First-principles data

1. BaWO₄ (#14), native barium interstitial, optimal growth conditions for forming the defect: r2SCAN with HSE06 band edges (remark: further charges may be stable) formation energy ΔEf with the Fermi level at the center of the bandgap 1.70 eV
2. MnGeON (#129): r2SCAN + spin-orbit coupling orbital moment per Mn atom (M ∥ a) 0.001 Bohr magnetons
3. GaP(110) [F4̄3m]/SnS(100) [Pnma] junction: r2SCAN+rVV10 with HSE06 band edges (remark: this method missed its lab check) valence band offset of GaP with respect to SnS 0.08 eV
4. Bi₆SiTe₁₀ (#166): r2SCAN+rVV10 (remark: has imaginary modes; without LO-TO splitting) ω_max(Γ) 221 cm⁻¹
5. La₃MgIr (#2): DFT (r2SCAN) main component Vzz of the EFG tensor at Ir 27.2 ×10²¹ V/m², asymmetry parameter of the electric field gradient at Ir 0.85
6. Ba3MgSb2O9 (P63/mmc), W on Sb's site: r2SCAN with HSE06 band edges charge-state transition level (0/+1) referenced to the VBM 4.09 eV, donor ionization energy (0/+1) 0.72 eV, charge-state transition level (-1/0) under the CBM 0.50 eV
7. Ag₃IrCl₆F₂ (#12), Mössbauer signal from 193Ir nuclei: DFT (r2SCAN) iridium quadrupole splitting Δ -0.44 mm/s, main component Vzz of the EFG tensor at Ir -2.88 ×10²¹ V/m², asymmetry parameter of the electric field gradient at Ir 0.09
8. Fe(110) coating on Si₃N₄(101̄0) (α-silicon nitride type): r2SCAN+rVV10 with HSE06 band edges electron Schottky barrier 3.92 eV